DFT results

free pair of neutral strontium and hafnium atoms, lowest electronic state found, spin-unrestricted by scalar-relativistic r²SCAN => ⟨S**2⟩ at r = 0.8 Å 2.01, ⟨S**2⟩ at r = 0.9 Å 2.01, ⟨S**2⟩ at r = 1 Å 0.00, ⟨S**2⟩ at r = 1.1 Å 0.00, ⟨S**2⟩ at r = 1.2 Å 2.01, ⟨S**2⟩ at r = 1.3 Å 6.01
free pair of neutral scandium and osmium atoms, lowest electronic state found, spin-unrestricted by scalar-relativistic r²SCAN => ⟨S**2⟩ at r = 1.3 Å 0.76, ⟨S**2⟩ at r = 1.4 Å 0.76, ⟨S**2⟩ at r = 1.5 Å 0.76, ⟨S**2⟩ at r = 1.6 Å 0.76, ⟨S**2⟩ at r = 1.8 Å 0.78, ⟨S**2⟩ at r = 2 Å 0.81
an isolated pair of neutral He and Ge atoms, lowest electronic state found, spin-unrestricted by scalar-relativistic r²SCAN => ⟨S**2⟩ at r = 1.3 Å 2.01, ⟨S**2⟩ at r = 1.4 Å 2.01, ⟨S**2⟩ at r = 1.5 Å 2.01, ⟨S**2⟩ at r = 1.6 Å 2.01, ⟨S**2⟩ at r = 1.8 Å 2.01, ⟨S**2⟩ at r = 2 Å 2.01
free pair of neutral titanium and molybdenum atoms, lowest electronic state found, spin-unrestricted by scalar-relativistic r²SCAN => ⟨S**2⟩ at r = 0.25 Å 2.03, ⟨S**2⟩ at r = 0.3 Å 2.03, ⟨S**2⟩ at r = 0.35 Å 6.01, ⟨S**2⟩ at r = 0.4 Å 6.01, ⟨S**2⟩ at r = 0.45 Å 2.01, ⟨S**2⟩ at r = 0.5 Å 0.00
free pair of neutral sodium and cadmium atoms, lowest electronic state found, spin-unrestricted by scalar-relativistic r²SCAN => ⟨S**2⟩ at r = 3 Å 0.76
free pair of neutral manganese and germanium atoms, lowest electronic state found, spin-unrestricted by scalar-relativistic r²SCAN => ⟨S**2⟩ at r = 0.25 Å 0.75, ⟨S**2⟩ at r = 0.3 Å 0.75, ⟨S**2⟩ at r = 0.35 Å 0.75, ⟨S**2⟩ at r = 0.4 Å 0.76, ⟨S**2⟩ at r = 0.45 Å 0.76, ⟨S**2⟩ at r = 0.5 Å 0.76
free pair of neutral aluminum and molybdenum atoms, lowest electronic state found, spin-unrestricted by scalar-relativistic r²SCAN => ⟨S**2⟩ at r = 0.2 Å 0.75, ⟨S**2⟩ at r = 0.25 Å 0.75, ⟨S**2⟩ at r = 0.3 Å 0.75, ⟨S**2⟩ at r = 0.35 Å 0.75, ⟨S**2⟩ at r = 0.4 Å 0.75, ⟨S**2⟩ at r = 0.45 Å 0.75
free pair of neutral argon and technetium atoms, lowest electronic state found, spin-unrestricted by scalar-relativistic r²SCAN => ⟨S**2⟩ at r = 0.25 Å 3.82, ⟨S**2⟩ at r = 0.3 Å 8.75, ⟨S**2⟩ at r = 0.35 Å 3.80, ⟨S**2⟩ at r = 0.4 Å 3.75, ⟨S**2⟩ at r = 0.45 Å 0.79, ⟨S**2⟩ at r = 0.5 Å 0.76
free pair of neutral hydrogen and rhenium atoms, lowest electronic state found, spin-unrestricted by scalar-relativistic r²SCAN => ⟨S**2⟩ at r = 1.3 Å 6.03, ⟨S**2⟩ at r = 1.4 Å 6.04
free pair of neutral sodium and strontium atoms, lowest electronic state found, spin-unrestricted by scalar-relativistic r²SCAN => ⟨S**2⟩ at r = 0.5 Å 0.75, ⟨S**2⟩ at r = 0.6 Å 0.76, ⟨S**2⟩ at r = 0.7 Å 3.75, ⟨S**2⟩ at r = 0.8 Å 3.75, ⟨S**2⟩ at r = 0.9 Å 0.83, ⟨S**2⟩ at r = 1 Å 0.83
free pair of neutral molybdenum and tellurium atoms, lowest electronic state found, spin-unrestricted by scalar-relativistic r²SCAN => ⟨S**2⟩ at r = 1.4 Å 2.02, ⟨S**2⟩ at r = 1.5 Å 1.01, ⟨S**2⟩ at r = 1.6 Å 1.01, ⟨S**2⟩ at r = 1.8 Å 6.04, ⟨S**2⟩ at r = 2 Å 6.07, ⟨S**2⟩ at r = 2.2 Å 6.15
free pair of neutral rhodium and xenon atoms, lowest electronic state found, spin-unrestricted by scalar-relativistic r²SCAN => ⟨S**2⟩ at r = 0.35 Å 0.77, ⟨S**2⟩ at r = 0.4 Å 0.76, ⟨S**2⟩ at r = 0.45 Å 0.75, ⟨S**2⟩ at r = 0.5 Å 0.75, ⟨S**2⟩ at r = 0.6 Å 0.75, ⟨S**2⟩ at r = 0.7 Å 0.76
an isolated pair of neutral Be and Ta atoms, lowest electronic state found, spin-unrestricted by scalar-relativistic r²SCAN => ⟨S**2⟩ at r = 0.45 Å 0.76, ⟨S**2⟩ at r = 0.5 Å 0.76, ⟨S**2⟩ at r = 0.6 Å 0.76, ⟨S**2⟩ at r = 0.7 Å 0.76, ⟨S**2⟩ at r = 0.8 Å 0.77, ⟨S**2⟩ at r = 0.9 Å 0.77
free pair of neutral phosphorus and yttrium atoms, lowest electronic state found, spin-unrestricted by scalar-relativistic r²SCAN => ⟨S**2⟩ at r = 0.5 Å 2.01, ⟨S**2⟩ at r = 0.6 Å 2.01, ⟨S**2⟩ at r = 0.7 Å 2.01, ⟨S**2⟩ at r = 0.8 Å 2.01, ⟨S**2⟩ at r = 0.9 Å 2.01, ⟨S**2⟩ at r = 1 Å 2.01
free pair of neutral titanium and krypton atoms, lowest electronic state found, spin-unrestricted by scalar-relativistic r²SCAN => ⟨S**2⟩ at r = 0.6 Å 0.00, ⟨S**2⟩ at r = 0.7 Å 2.00, ⟨S**2⟩ at r = 0.8 Å 2.01, ⟨S**2⟩ at r = 0.9 Å 2.01, ⟨S**2⟩ at r = 1 Å 6.01, ⟨S**2⟩ at r = 1.1 Å 12.01
an isolated pair of neutral Cr and Sr atoms, lowest electronic state found, spin-unrestricted by scalar-relativistic r²SCAN => ⟨S**2⟩ at r = 1.2 Å 1.00, ⟨S**2⟩ at r = 1.3 Å 1.00, ⟨S**2⟩ at r = 1.4 Å 1.00, ⟨S**2⟩ at r = 1.5 Å 1.00, ⟨S**2⟩ at r = 1.6 Å 1.00, ⟨S**2⟩ at r = 1.8 Å 6.16
free pair of neutral fluorine and cobalt atoms, lowest electronic state found, spin-unrestricted by scalar-relativistic r²SCAN => ⟨S**2⟩ at r = 0.9 Å 2.00, ⟨S**2⟩ at r = 1 Å 2.01, ⟨S**2⟩ at r = 1.1 Å 2.01, ⟨S**2⟩ at r = 1.2 Å 2.01, ⟨S**2⟩ at r = 1.3 Å 2.01, ⟨S**2⟩ at r = 1.4 Å 2.01
free pair of neutral titanium and lead atoms, lowest electronic state found, spin-unrestricted by scalar-relativistic r²SCAN => ⟨S**2⟩ at r = 0.7 Å 2.02, ⟨S**2⟩ at r = 0.8 Å 2.01, ⟨S**2⟩ at r = 0.9 Å 2.01, ⟨S**2⟩ at r = 1 Å 2.03, ⟨S**2⟩ at r = 1.1 Å 2.01, ⟨S**2⟩ at r = 1.2 Å 2.07
an isolated pair of neutral Cr and Ru atoms, lowest electronic state found, spin-unrestricted by scalar-relativistic r²SCAN => ⟨S**2⟩ at r = 0.6 Å 6.01, ⟨S**2⟩ at r = 0.7 Å 2.04, ⟨S**2⟩ at r = 0.8 Å 2.06, ⟨S**2⟩ at r = 0.9 Å 2.09, ⟨S**2⟩ at r = 1 Å 2.04, ⟨S**2⟩ at r = 1.1 Å 2.08
free pair of neutral sulfur and lutetium atoms, lowest electronic state found, spin-unrestricted by scalar-relativistic r²SCAN => ⟨S**2⟩ at r = 2 Å 0.75
free pair of neutral sulfur and yttrium atoms, lowest electronic state found, spin-unrestricted by scalar-relativistic r²SCAN => ⟨S**2⟩ at r = 1.1 Å 3.75, ⟨S**2⟩ at r = 1.2 Å 3.75, ⟨S**2⟩ at r = 1.3 Å 3.75, ⟨S**2⟩ at r = 1.4 Å 0.76, ⟨S**2⟩ at r = 1.5 Å 0.75, ⟨S**2⟩ at r = 1.6 Å 0.75
free pair of neutral germanium and molybdenum atoms, lowest electronic state found, spin-unrestricted by scalar-relativistic r²SCAN => ⟨S**2⟩ at r = 1.3 Å 6.02, ⟨S**2⟩ at r = 1.4 Å 6.02, ⟨S**2⟩ at r = 1.5 Å 6.03, ⟨S**2⟩ at r = 1.6 Å 6.04, ⟨S**2⟩ at r = 1.8 Å 6.09, ⟨S**2⟩ at r = 2 Å 6.24
free pair of neutral neon and arsenic atoms, lowest electronic state found, spin-unrestricted by scalar-relativistic r²SCAN => ⟨S**2⟩ at r = 1 Å 0.76, ⟨S**2⟩ at r = 1.1 Å 0.76, ⟨S**2⟩ at r = 1.2 Å 0.76, ⟨S**2⟩ at r = 1.3 Å 0.76, ⟨S**2⟩ at r = 1.4 Å 0.76, ⟨S**2⟩ at r = 1.5 Å 0.76
free pair of neutral scandium and tellurium atoms, lowest electronic state found, spin-unrestricted by scalar-relativistic r²SCAN => ⟨S**2⟩ at r = 1.2 Å 3.76, ⟨S**2⟩ at r = 1.3 Å 3.76, ⟨S**2⟩ at r = 1.4 Å 0.98, ⟨S**2⟩ at r = 1.5 Å 3.76, ⟨S**2⟩ at r = 1.6 Å 0.75, ⟨S**2⟩ at r = 1.8 Å 0.76
free pair of neutral argon and tellurium atoms, lowest electronic state found, spin-unrestricted by scalar-relativistic r²SCAN => ⟨S**2⟩ at r = 0.6 Å 6.01, ⟨S**2⟩ at r = 0.7 Å 6.01, ⟨S**2⟩ at r = 0.8 Å 6.01, ⟨S**2⟩ at r = 0.9 Å 2.01, ⟨S**2⟩ at r = 1 Å 0.00, ⟨S**2⟩ at r = 1.1 Å 0.00
an isolated pair of neutral P and Br atoms, lowest electronic state found, spin-unrestricted by scalar-relativistic r²SCAN => ⟨S**2⟩ at r = 1.1 Å 2.01, ⟨S**2⟩ at r = 1.2 Å 2.01, ⟨S**2⟩ at r = 1.3 Å 2.01, ⟨S**2⟩ at r = 1.4 Å 2.01, ⟨S**2⟩ at r = 1.5 Å 2.01, ⟨S**2⟩ at r = 1.6 Å 2.01
an isolated pair of neutral Kr atoms, lowest electronic state found, spin-unrestricted by scalar-relativistic r²SCAN => ⟨S**2⟩ at r = 1.3 Å 0.00, ⟨S**2⟩ at r = 1.4 Å 0.00, ⟨S**2⟩ at r = 1.5 Å 2.00, ⟨S**2⟩ at r = 1.6 Å 0.00, ⟨S**2⟩ at r = 1.8 Å 0.00, ⟨S**2⟩ at r = 2 Å 0.00
free pair of neutral krypton and palladium atoms, lowest electronic state found, spin-unrestricted by scalar-relativistic r²SCAN => ⟨S**2⟩ at r = 1.3 Å 0.00, ⟨S**2⟩ at r = 1.4 Å 0.00, ⟨S**2⟩ at r = 1.5 Å 0.00, ⟨S**2⟩ at r = 1.6 Å 0.00, ⟨S**2⟩ at r = 1.8 Å 0.00, ⟨S**2⟩ at r = 2 Å 0.00
free pair of neutral argon and palladium atoms, lowest electronic state found, spin-unrestricted by scalar-relativistic r²SCAN => ⟨S**2⟩ at r = 0.6 Å 0.00, ⟨S**2⟩ at r = 0.7 Å 0.00, ⟨S**2⟩ at r = 0.8 Å 0.00, ⟨S**2⟩ at r = 0.9 Å 0.00, ⟨S**2⟩ at r = 1 Å 0.00, ⟨S**2⟩ at r = 1.1 Å 0.00
free pair of neutral hydrogen and neon atoms, lowest electronic state found, spin-unrestricted by scalar-relativistic r²SCAN => ⟨S**2⟩ at r = 1.2 Å 0.75, ⟨S**2⟩ at r = 1.3 Å 0.75, ⟨S**2⟩ at r = 1.4 Å 0.75, ⟨S**2⟩ at r = 1.5 Å 0.75, ⟨S**2⟩ at r = 1.6 Å 0.75, ⟨S**2⟩ at r = 1.8 Å 0.75
an isolated pair of neutral Sc and Tl atoms, lowest electronic state found, spin-unrestricted by scalar-relativistic r²SCAN => ⟨S**2⟩ at r = 0.7 Å 6.02, ⟨S**2⟩ at r = 0.8 Å 6.02, ⟨S**2⟩ at r = 0.9 Å 6.02, ⟨S**2⟩ at r = 1 Å 2.01, ⟨S**2⟩ at r = 1.1 Å 2.01, ⟨S**2⟩ at r = 1.2 Å 6.01
free pair of neutral fluorine and silicon atoms, lowest electronic state found, spin-unrestricted by scalar-relativistic r²SCAN => ⟨S**2⟩ at r = 1.4 Å 0.76